Computed values

regular Si-Si bond with 2 added Cl atoms near the SiO2/Si(001) interface, model 2, distance from interface 1 into the Si: 1.9 Å by HISS (remark: one site in one model; one charge is only metastable; the defect moves or rebonds away from this site; its rebonding leaves an atom further out short of a bond; its depth differs with its charge; the same calculation in HSE06 missed its lab check) -> trap energy E_T − E_V for the +2/0 transition, referenced to the Si valence band -0.35 eV, trap energy E_T − E_V for the +1/0 transition, referenced to the Si valence band -0.50 eV
alpha-quartz silica (#154), Hf_Si–N_O complex, +1 charge state, S = 1, near-C1 symmetry by PBEsol on HSE06 geometries (remark: such values missed their lab check; not corrected for spin contamination; values under 150 MHz may be the supercell's) -> D_SS 44669 MHz, spin-spin ZFS parameter abs(E_SS) 138 MHz
monoclinic ZrO2(-111) hydroxylated to 4.5 bridged OH groups/nm², Zn atom (bonded to 2 C, and to 2 O of the surface) of intact adsorbed ZnEt2, areal coverage of 0.75 per square nanometer by r2SCAN ΔSCF on r2SCAN+rVV10 geometries (remark: not checked against measurements; a bond of the surface opens) -> ΔE_B(Zn 2p3/2) relative to Zn bonded to 2 C in gas-phase DEZ -2.81 eV, initial-state part of the Zn 2p3/2 shift (relative to Zn bonded to 2 C in gaseous ZnEt2) -1.45 eV, final-state (screening) part of the Zn 2p3/2 shift (relative to Zn bonded to 2 C in gaseous ZnEt2) -1.36 eV
As vacancy decorated with 2 H near the interface of Al2O3 on an As-terminated In0.5Ga0.5As(001) substrate, 1.1 Å into the In0.5Ga0.5As from its upper (001) interface with Al2O3, arsenic-terminated (interface 1) by HISS (remark: one site in one model; not checked against measurements) -> E_b relative to 2 free H atoms (positive if bound), at fixed charge q = +1 5.15 eV, E_b relative to 2 free H atoms (positive if bound), at fixed charge q = 0 5.17 eV, E_b relative to 2 free H atoms (positive if bound), at fixed charge q = -1 5.60 eV, E_b(2 H), free-atom reference, positive if bound, E_F at E_V(In0.5Ga0.5As) 4.38 eV, binding energy relative to 2 free H atoms (positive if bound), Fermi level at mid-gap of In0.5Ga0.5As 5.15 eV, energy gained on binding 2 isolated hydrogen atoms, Fermi level at the CBM of In0.5Ga0.5As 5.15 eV